1. 2H-MoS2 [P63/mmc, #194], vacancy–carbon complex (Va_S–C_S), 2H, expt. lattice, q = -2, defect point group C_3v: HSE mean distance from C to 3 Mo neighbours (for the defect's C) 1.966 Å